First-principles data

## Hg4ZnSe2Te3 (R3m), (11-20) surface, 6.6 Å film
PET-MAD-S 1.6 (machine-learned potential) results
E_surf: 0.19 J/m^2

## TaPd(110) (No. 123), 3.9 Å thick layer
DFT-HSE06 results
remark: doubtful: it includes the strain energy of another functional's geometry
E_surf: 2.37 J/m^2

## Cd3SSeTe(10-10) (No. 186), 11.3 Å thick layer
DFT-HSE06 results
E_surf: 0.21 J/m^2

## Ca2MgAu (P4/mmm), (110) surface, 7.6 Å film
r2SCAN+SOC results
E_surf: 0.66 J/m^2

## CrZn4(110) (No. 87), 12.6 Å thick layer
MACE-MPA-0 (machine-learned potential) results
E_surf: 0.90 J/m^2

## Ti5NiGa4 (P4/mmm), (110) surface, 3.9 Å film
r2SCAN+rVV10 results
remark: doubtful: it includes the strain energy of another functional's geometry
E_surf: 1.73 J/m^2

## V5Mo4(110) (No. 139), 19.3 Å thick layer
MACE-MPA-0 (machine-learned potential) results
E_surf: 2.79 J/m^2

## BaMgF4(010) (No. 63), 7.2 Å thick layer
r2SCAN-L results
remark: doubtful: it includes the strain energy of another functional's geometry
E_surf: 0.34 J/m^2

## BeCd4SSe4 (R3m), (11-20) surface, 4.1 Å film
DFT-PBEsol results
E_surf: 0.25 J/m^2

## ordered PbSnS0.5Se1.5(110) (No. 99), 14.9 Å thick layer
DFT-PBEsol results
E_surf: 0.25 J/m^2

## BaLa2SnO6(001) (No. 14), 8.7 Å thick layer
DFT-HSE06 results
E_surf: 1.13 J/m^2

## U2Rh2In(100) (No. 127), 11.3 Å thick layer
DFT-PBEsol results
E_surf: 1.79 J/m^2

## Fe5C2(001) (No. 15), 9.7 Å thick layer
DFT-r2SCAN results
remark: doubtful
E_surf: 2.34 J/m^2

## Hf5Mn4Ga(110) (No. 123), 8.9 Å thick layer
DFT-r2SCAN results
E_surf: 1.65 J/m^2

## Hf2ZrO (Pnna), (100) surface, 8.3 Å film
DFT-PBEsol results
E_surf: 2.56 J/m^2

## FrK2H3(11-20) (No. 164), 8.3 Å thick layer
DFT-r2SCAN results
E_surf: 0.25 J/m^2

## ThSi2(11-20) (No. 191), 12.3 Å thick layer
DFT-r2SCAN results
E_surf: 0.97 J/m^2

## Ca4ZnAl (P4/mmm), (110) surface, 7.8 Å film
DFT-r2SCAN results
E_surf: 0.63 J/m^2

## Fe6SiGe2(10-10) (No. 189), 22.3 Å thick layer
BEEF-vdW results
remark: doubtful: it includes the strain energy of another functional's geometry
E_surf: 1.68 J/m^2

## CaNi2P4 (Fddd), (010) surface, 11.5 Å film
DFT-PBEsol results
E_surf: 1.13 J/m^2

## Co3CuAl4 (P4/mmm), (110) surface, 10.0 Å film
DFT-PBEsol results
E_surf: 2.15 J/m^2

## Ag3Te(0001) (No. 194), 7.1 Å thick layer
r2SCAN+SOC results
E_surf: 0.60 J/m^2

## Ta7V6(10-11) (No. 166), 4.3 Å thick layer
DFT-PBEsol results
E_surf: 2.96 J/m^2

## Ti4C3O(11-20) (No. 166), 6.1 Å thick layer
DFT-r2SCAN results
E_surf: 3.27 J/m^2

## FeRh2Al8(001) (No. 71), 16.0 Å thick layer
MACE-MPA-0 (machine-learned potential) results
remark: not the ground state
E_surf: 1.46 J/m^2

## Hf2TiO6(001) (No. 136), 18.7 Å thick layer
DFT-r2SCAN results
E_surf: 2.14 J/m^2

## Ni3Ga2Al(110) (No. 123), 8.1 Å thick layer
DFT-PBEsol results
E_surf: 1.44 J/m^2

## tetragonal scheelite BiVO4(101), 9.3 Å thick layer
DFT-PBEsol results
E_surf: 0.43 J/m^2

## Lu2S2Te(010) (No. 71), 13.1 Å thick layer
r2SCAN+D3(BJ)-ATM+SOC results
remark: doubtful: it includes the strain energy of another functional's geometry
E_surf: 0.58 J/m^2

## Au4Ag3In2 (C2/m), (100) surface, 8.8 Å film
DFT-r2SCAN results
E_surf: 0.87 J/m^2

## Sc4HfN5(010) (No. 71), 6.7 Å thick layer
DFT-r2SCAN results
E_surf: 1.53 J/m^2

## Y6Rh5Cu(010) (No. 65), 14.3 Å thick layer
N12 results
remark: doubtful: it includes the strain energy of another functional's geometry
E_surf: 1.41 J/m^2